Computed values

tetragonal LaAg$_2$BiO$_2$S$_2$ (P4mm) / r²SCAN / electronic permittivity: 7.83 / ionic permittivity: 82.8 / refractive index: 2.80 / birefringence: 0.126 / reflectance below the gap: 0.224 / electronic polarisability: 24.4 Å³ per formula unit